| compound | case | method | remark | Bader charge of Zn (ground state) [e] | Bader charge of Zn (with the core hole, counting its charge) [e] | range of the initial-state Zn 2p3/2 shifts over the like atoms (highest less lowest) [eV] |
|---|---|---|---|---|---|---|
| hydroxylated w-ZnO(0001) with a bridging OH coverage of 5.6 nm⁻² | surface Zn atom (bonded to 4 O; 1.2 Å below the adsorbate-free surface's top heavy atom; one of 4 alike) beside reacted Si2Cl6 (split into Cl5Si2 (on O) and Cl (on Zn)), adsorbate coverage of 0.92 per nm² | r²SCAN on r²SCAN+rVV10 geometries | the slab has an unscreened polarization field; other products may be lower | 1.30 | 1.89 | 0.23 |